Simulation summary

- MgGa2Te4 (#166): HSE06 electronic permittivity 8.00, refractive index 2.83, birefringence 0.055, reflectance below the gap 0.228, electronic polarisability 35.9 Å³ per formula unit
- RbHoO2 (#166), 600 K: r2SCAN median speed (heat carriers along the best direction) 1.9 km/s, median lifetime (heat carriers along the best direction) 3.4 ps